DFT results

formula  symmetry  case  lab value  theory  remark  result
AlB2-type HfB2  P6/mmm  at 12 GPa  -  PET-OMAD-S (machine-learned potential)  without LO-TO splitting  highest optical phonon frequency at Γ 819 cm-1
kesterite Cu2ZnSnSe4  I-4  at 2 GPa  Cu2ZnSnSe4 (tetragonal, I-4) at ambient pressure: a = 5.681 Å, density = 5.68 g/cm³  GGA-PBE  -  a-axis lattice constant 5.706 Å; cell length c 11.40 Å; calculated density 5.610 g/cc; mean nearest-neighbour (NN) spacing 2.442 Å; shortest Zn–X distance (X in the first shell) 2.465 Å; distance from zinc to the furthest atom in its first coordination sphere 2.465 Å